First-principles data

## diamond cubic Si (space group Fd-3m), Sb on Si's site next to a vacancy of Si, charge -2, spin 1/2, about D3d symmetry, nucleus: Si with 4 Si at 2.36 Å, 3.84 Å from the atom with the most spin, mean of 6 alike
PBEsol on HSE06 geometries results
remark: probably depends on the cell's size; sensitive to the k-mesh; rough, as it's sensitive to the k-mesh; the isotropic part lacks core polarization
isotropic hyperfine constant a(²⁹Si): -6.07 MHz
²⁹Si anisotropic hyperfine parameter b (with A∥ = a + 2b): -0.10 MHz